Ga at the coincidence interface of Cu(111) with N-terminated WC-type TaN(0001), most stable site, one solute atom per 0.66 nm², matched at 4:3 surface cells, rotated by 30°, TaN strained by -0.6% and -0.6% by r2SCAN (remark: an idealized interface, with no sites tried inside the TaN) → shortest Ga-N distance from the solute 1.88 Å, shortest Ga-Cu distance from the solute 2.43 Å, Bader charge of the Ga solute 0.61 e, Hirshfeld magnetic moment of the Ga solute 0.00 μB, Voronoi volume of the Ga solute 10.7 Å³